Computed values

compound & symmetry & system & functional & remark & result \\
\hline
(110)-oriented SrMgLaIn surface & F4̄3m & slab thickness = 8.4 Å & PBEsol & - & average DOS within approximately ±0.2 eV of the Fermi level 0.870 states/eV per atom \\
BaPd2Sn2 & P4/nmm & (100) surface, 9.5 Å film & HISS+SOC & - & average DOS within approximately ±0.2 eV of the Fermi level 0.455 states/eV per atom \\
(112̄0)-oriented Mo₂CSi surface & P6̄m2 & slab thickness = 4.4 Å & HISS & - & average DOS within approximately ±0.2 eV of the Fermi level 0.483 states/eV per atom \\
(100)-oriented AgCuTl₂Cl₆ surface & I4/mmm & slab thickness = 13.7 Å & optPBE-vdW & - & average DOS within approximately ±0.2 eV of the Fermi level 0.226 states/eV per atom \\
(110)-oriented PdAu₃In surface & Cmcm & slab thickness = 8.0 Å & r²SCAN & - & average DOS within approximately ±0.2 eV of the Fermi level 0.352 states/eV per atom \\
WReS₂Se₂ & Cm & - & MS-B86bl & - & average DOS within approximately ±0.2 eV of the Fermi level 0.436 states/eV per atom \\
LaY2Cu & P4/mmm & (110) surface, 4.9 Å film & PBEsol & - & average DOS within approximately ±0.2 eV of the Fermi level 1.108 states/eV per atom \\
(110)-oriented Au₂AgAl surface & P4/mmm & slab thickness = 8.7 Å & LDA & doubtful & average DOS within approximately ±0.2 eV of the Fermi level 0.337 states/eV per atom \\
(100)-oriented ZrTaSi surface & P4/nmm & slab thickness = 3.8 Å & optB88-vdW & - & average DOS within approximately ±0.2 eV of the Fermi level 1.147 states/eV per atom \\
(100)-oriented MoB surface & I4₁/amd & slab thickness = 4.7 Å & PBEsol & - & average DOS within approximately ±0.2 eV of the Fermi level 0.741 states/eV per atom \\
(110)-oriented Mg₅Rh₄In surface & P4/mmm & slab thickness = 6.6 Å & HSE06 & doubtful & average DOS within approximately ±0.2 eV of the Fermi level 0.479 states/eV per atom \\
(112̄0)-oriented Ni₂AuSn₄ surface & R3̄m & slab thickness = 8.4 Å & HSEsol & - & average DOS within approximately ±0.2 eV of the Fermi level 0.497 states/eV per atom \\
Y₂PtTe & - & thin film exposing the (112̄0) face, roughly 10 angstroms thick, using the ordered phase's crystallographic axes, outermost platinum atoms replaced by palladium & LDA & - & average DOS within approximately ±0.2 eV of the Fermi level 0.567 states/eV per atom \\
(110)-oriented Ca₃Mg₄Sc surface & P4/mmm & slab thickness = 5.3 Å & PBEsol & doubtful & average DOS within approximately ±0.2 eV of the Fermi level 1.079 states/eV per atom \\
(0001)-oriented VIr₃ surface & P6₃/mmc & slab thickness = 6.5 Å & BLYP & - & average DOS within approximately ±0.2 eV of the Fermi level 1.073 states/eV per atom \\
(001)-oriented rocksalt InAs surface & Fm3̄m & slab thickness = 11.3 Å & vdW-DF-cx & doubtful & average DOS within approximately ±0.2 eV of the Fermi level 0.549 states/eV per atom \\
(101̄1)-oriented MnPt₂Sn₄ surface & R3̄m & slab thickness = 11.1 Å & r²SCAN & - & average DOS within approximately ±0.2 eV of the Fermi level 0.385 states/eV per atom; max. atomic spin moment m_s 4.191 Bohr magnetons \\
(112̄0)-oriented Sc₄Au₂AgGa surface & R3̄m & slab thickness = 4.7 Å & vdW-DF2 & - & average DOS within approximately ±0.2 eV of the Fermi level 1.019 states/eV per atom \\
RuI₃ & R3̄ & two-dimensional (2D) nanosheet, 2L & optB88-vdW & - & average DOS within approximately ±0.2 eV of the Fermi level 1.391 states/eV per atom \\
Ti6CO2 & Pnnm & (001) surface, 17.8 Å film & HSE06 & - & average DOS within approximately ±0.2 eV of the Fermi level 0.421 states/eV per atom \\
(100)-oriented IrRh₂Zn surface & I4̄m2 & slab thickness = 7.6 Å & HSE06 & - & average DOS within approximately ±0.2 eV of the Fermi level 0.547 states/eV per atom \\
(001)-oriented Zr₂ZnN surface & Cmcm & slab thickness = 6.6 Å & HSE06 & - & average DOS within approximately ±0.2 eV of the Fermi level 0.377 states/eV per atom \\
(110)-oriented Co₂AgAl₃ surface & P4/mmm & slab thickness = 8.0 Å & r²SCAN & - & average DOS within approximately ±0.2 eV of the Fermi level 0.513 states/eV per atom \\
(100)-oriented Zr₂MoGe₂ surface & P4/mbm & slab thickness = 13.6 Å & vdW-DF3-opt2 & - & average DOS within approximately ±0.2 eV of the Fermi level 0.722 states/eV per atom \\